DFT results

- Co6Al5Ge (space group Cmmm), Cu substituting for Co (14-fold site), 8.33% Cu: HISS near-Fermi-level density of states (DOS, window half-width ≈ 0.4 eV) 0.256 states/eV per atom, spin polarisation near the Fermi level -17.64 %, net spin magnetic moment per cell 9.684 μB, largest on-site spin moment 1.249 μB